| Compound | Space group | System | Functional | Remark | Stable q (core site, EF − EV = Eg/2) [e] | Most stable charge state in the bulk with the Fermi level at mid-gap [e] | Core-site defect level (+1/0) above bulk Ev [eV] | ε(+1/0) − E_VBM in the bulk [eV] | ε(0/-1) − E_VBM in the bulk [eV] |
|---|---|---|---|---|---|---|---|---|---|
| Si | Fd-3m | Ta on Si's site at the 30° Shockley partial, Burgers vector 1/6⟨112⟩, line along ⟨110⟩, glide plane (111), core structure: glide set, with its core atoms paired along the line, one defect per 15.4 Å of line | HSE06 on r2SCAN geometries | not checked against measurements | 1 | 0.00 | 0.65 | 0.36 | 0.81 |